compound & space group & case & functional & remark & isotropic ¹H HFCC a$_{iso}$ [MHz] & T(¹H) (A∥ = A$_{iso}$ + 2T) [MHz] & Voronoi atomic spin population ρ [electrons] \\
\hline
hexagonal boron nitride & - & B$_{N}$-H$_{i}$ pair, at the measured lattice, charge 0, spin 1/2, about Cs symmetry, nucleus: H with 2 B at 1.24 to 1.38 Å, part of the defect, 1.24 Å from the atom with the most spin & PBEsol on HSE06 geometries & - & 26.8 & -9.43 & 0.070 \\
hafnium orthosilicate (HfSiO$_{4}$) & #141 & P$_{Si}$-H$_{i}$ pair, charge -1, spin 1/2, about C1 symmetry, nucleus: H with 1 P at 1.40 Å, part of the defect, 1.4 Å from the atom with the most spin & DD-PBE0 on HSE06 geometries & this charge is never the stable one & 95.9 & 7.02 & 0.086 \\
wurtzite GaN & P63mc & Mn on Ga's site next to interstitial H, charge +1, spin 2, about Cs symmetry, nucleus: H with 1 N at 1.01 Å and 1 Mn at 1.94 Å, part of the defect, 1.94 Å from the atom with the most spin & r²SCAN on HSE06 geometries & - & -5.45 & 13.3 & 0.091 \\
wurtzite AlN & P63mc & Ca on Al's site next to interstitial H, charge +1, spin 1/2, about C1 symmetry, nucleus: H with 1 N at 1.03 Å, part of the defect, 4.69 Å from the atom with the most spin & r²SCAN on HSE06 geometries & - & 0.60 & 0.91 & 0.001 \\
HZO (HfZrO$_{4}$) & #7 & Mg$_{Hf}$-H$_{i}$ pair, polar orthorhombic phase, Hf and Zr in alternate (001) planes, charge 0, spin 1/2, about C1 symmetry, nucleus: H with 1 O at 0.98 Å, 1 Mg at 2.14 Å and 1 Zr at 2.54 Å, part of the defect, 2.98 Å from the atom with the most spin & r²SCAN on HSE06 geometries & this charge is never the stable one & -0.33 & 2.15 & 0.000 \\
HfO2 & Pca21 & N on O's site next to interstitial H, charge +1, spin 1/2, on the O site with 3 Hf at a mean 2.10 Å, about C1 symmetry, nucleus: H with 1 N at 1.02 Å and 1 Hf at 2.56 Å, part of the defect, 1.02 Å from the atom with the most spin & PBEsol on HSE06 geometries & this charge is never the stable one; the electron may be partly the host's own & -21.8 & 19.2 & 0.028 \\